Simulation summary

Within DFT-HSE06, the (11-20) surface of HfTiV2N4 [R3m] (6.0 Å film) is found to have an electronic DOS in a window of about ±0.2 eV centered on the Fermi energy of 0.326 states/eV per atom.
Within HISS, CoNiCu [P4mm] is found to have an electronic DOS in a window of about ±0.2 eV centered on the Fermi energy of 0.247 states/eV per atom, a spin polarization ratio near the Fermi energy of -20.82 % and a maximum local spin moment of 2.173 μ_B.